Relaxed structures from a DFT study of an adlayer of atomic Cl on Al/Cu-terminated θ-CuAl2(101)

They can include metastable forms and reference structures, such as a clean host or a free molecule. Learned potentials proposed many of the starting structures, and made any amorphous part.

A slab (Al48Cl17Cu24), relaxed in rev-vdW-DF2 with the first 30 atoms held:
89
Lattice="12.0884 0 0 -3.0221 11.6434 0 0 0 22.5" pbc="T T F"
Al 3.979 2.763 6
Al 10.023 2.763 6
Al 0.957 6.644 6
Al 7.001 6.644 6
Al -2.065 10.525 6
Al 3.979 10.525 6
Cu 0 1.254 6.348
Cu 6.044 1.254 6.348
Cu 3.022 5.135 6.348
Cu 9.066 5.135 6.348
Cu 0 9.016 6.348
Cu 6.044 9.016 6.348
Al 0.957 3.626 6.696
Al 7.001 3.626 6.696
Al 3.979 7.507 6.696
Al 10.023 7.507 6.696
Al 0.957 11.388 6.696
Al 7.001 11.388 6.696
Al 2.065 1.235 7.896
Al 8.11 1.235 7.896
Al -0.957 5.116 7.896
Al 5.088 5.116 7.896
Al 2.065 8.997 7.896
Al 8.11 8.997 7.896
Cu 3.022 3.607 8.244
Cu 9.066 3.607 8.244
Cu 0 7.488 8.244
Cu 6.044 7.488 8.244
Cu 3.022 11.369 8.244
Cu 9.066 11.369 8.244
Al 2.043 5.994 8.51
Al 8.11 5.972 8.521
Al -0.991 9.85 8.486
Al 5.055 2.1 8.579
Al 11.075 2.075 8.578
Al 5.066 9.839 8.645
Al 0.962 3.597 9.679
Al 7.028 3.59 9.687
Al 9.994 7.436 9.725
Al 3.996 7.442 9.798
Al 0.998 11.318 9.756
Al 6.985 11.321 9.903
Cu -0.078 5.912 10.119
Cu 6.093 5.87 10.126
Cu 8.986 9.789 10.104
Cu 3.009 2.028 10.182
Cu 9.036 2.044 10.208
Al 6.944 0.715 10.417
Al 4.175 4.302 10.357
Al 1.298 8.226 10.397
Cu 3.158 9.9 10.415
Al 0.8 0.536 10.548
Al 9.9 4.53 10.524
Al 7.177 8.104 10.481
Cu 2.248 5.924 11.063
Al -0.849 9.791 11.225
Al 11.057 2.327 11.593
Al 7.891 5.607 11.873
Cu 2.88 0.415 11.95
Cu 0.348 4.409 11.988
Cu 9.341 8.376 12.019
Al -0.499 7.221 12.104
Al 5.019 10.418 12.07
Cu 9.597 0.559 12.334
Cl 6.126 1.64 12.397
Cl 5.812 8.337 12.448
Al 4.075 2.63 12.601
Al 1.339 2.293 12.747
Cu 4.154 5.08 12.67
Al 2.323 9.554 12.726
Cl 6.465 4.801 13.42
Al 1.912 5.593 13.585
Cl 8.797 6.809 13.577
Cl 0.564 10.587 13.698
Cl 9.23 10.137 13.766
Cl 2.878 7.745 14.056
Cl 3.798 10.667 14.072
Cl -0.132 6.901 14.263
Al 9.624 1.968 14.407
Cl 10.589 3.902 14.428
Al 7.205 10.777 14.352
Cl 1.216 1.515 14.735
Cl 4.401 2.363 15.016
Al 4.061 4.564 15.092
Cl 7.705 2.218 15.272
Cl 6.421 9.18 15.523
Cl 1.878 4.815 15.762
Cl 10.529 0.647 16.041
Cl 5.186 5.527 16.579

A slab (Al48Cl17Cu24), relaxed in rev-vdW-DF2 with the first 30 atoms held:
89
Lattice="12.0884 0 0 -3.0221 11.6434 0 0 0 22.5" pbc="T T F"
Al 3.979 2.763 6
Al 10.023 2.763 6
Al 0.957 6.644 6
Al 7.001 6.644 6
Al -2.065 10.525 6
Al 3.979 10.525 6
Cu 0 1.254 6.348
Cu 6.044 1.254 6.348
Cu 3.022 5.135 6.348
Cu 9.066 5.135 6.348
Cu 0 9.016 6.348
Cu 6.044 9.016 6.348
Al 0.957 3.626 6.696
Al 7.001 3.626 6.696
Al 3.979 7.507 6.696
Al 10.023 7.507 6.696
Al 0.957 11.388 6.696
Al 7.001 11.388 6.696
Al 2.065 1.235 7.896
Al 8.11 1.235 7.896
Al -0.957 5.116 7.896
Al 5.088 5.116 7.896
Al 2.065 8.997 7.896
Al 8.11 8.997 7.896
Cu 3.022 3.607 8.244
Cu 9.066 3.607 8.244
Cu 0 7.488 8.244
Cu 6.044 7.488 8.244
Cu 3.022 11.369 8.244
Cu 9.066 11.369 8.244
Al 5.067 2.109 8.52
Al 8.107 5.995 8.525
Al -0.873 9.904 8.533
Al 11.13 2.079 8.563
Al 2.051 5.973 8.564
Al 5.083 9.88 8.552
Al 0.91 3.556 9.835
Al 7.048 3.59 9.781
Al 3.994 7.443 9.814
Al 9.999 7.408 9.825
Al 1.004 11.418 9.769
Al 7.033 11.272 9.873
Cu 9.116 2.018 10.134
Cu 9.18 9.818 10.066
Cu 3.02 2.106 10.237
Cu -0.001 5.921 10.16
Cu 6.088 5.974 10.151
Cu 3.088 9.852 10.208
Al 7.143 0.501 10.433
Al 0.928 0.564 10.43
Al 7.139 8.283 10.405
Al 1.124 8.177 10.463
Al 9.958 4.426 10.593
Al 4.019 4.527 10.585
Al 5.222 2.097 11.409
Al -0.8 9.728 11.379
Al 5.223 9.806 11.519
Al 8.094 5.986 11.645
Al 11.094 2.012 11.659
Al 1.994 5.87 11.745
Cu 2.853 0.435 11.983
Cu 6.036 4.385 11.98
Cu 9.043 8.424 12.021
Cu -0.14 4.464 12.07
Cu 3.069 8.181 12.071
Cu 9.083 0.509 12.152
Al 1.814 10.483 12.234
Al 2.4 3.106 12.454
Cl 7.64 3.163 13.327
Cl 5.123 8.501 13.331
Cl 5.356 0.79 13.354
Cl -1.067 8.372 13.497
Cl 8.073 9.878 13.629
Al -1.085 6.067 13.678
Al 11.798 0.347 13.86
Cl 0.572 3.131 13.862
Al 4.758 5.085 13.906
Cl 8.683 6.193 13.915
Cl 2.738 6.213 14.019
Cl 1.966 0.108 14.086
Cl 1.951 9.343 14.077
Cl 8.487 0.228 14.425
Cl 3.621 3.162 14.453
Al 7.896 2.193 15.353
Cl 5.736 5.689 15.682
Cl -0.366 5.943 15.67
Cl 11.446 0.734 15.913
Cl 9.378 3.382 16.234
Cl 6.165 1.834 16.488
